Computed values

Q: What does WC give for VRuCoGa [F-43m]?
A: The mean density of states in a window of roughly ±0.2 eV centred on EF is 0.886 states/eV per atom, the average Fermi velocity is 1.791 10⁵ m/s, the spin polarisation of the electronic states near the Fermi level is 84.59 % and the maximum spin magnetic moment on a single atom is 0.678 μB.

Q: What does r2SCAN give for a neutral Hf vacancy (6-fold site) in Hf5AlSn2 [C2/c] (32-atom cell, from the pure elements)?
A: The ΔEf is 2.1 eV.

Task: estimate the r2SCAN result for the (001) surface of RhSbS [P213] (9.0 Å film).
Answer: specific surface energy 1.0 J/m^2

Q: What does PBEsol+D3(BJ) give for the Ag2AlBSe4 (1 0 0) surface [I-4] (14.4 Å thick film)?
A: The electron affinity χ is 4.8 eV.